Calculated properties

At the HSE06 level, a sheet of ZnTe shows an ionization energy of 5.56 eV.